When C$_3$H$_{12}$N$_{12}$O$_2$ [No. 2] is calculated with r2SCAN+rVV10, the calculated band gap is 3.41 eV.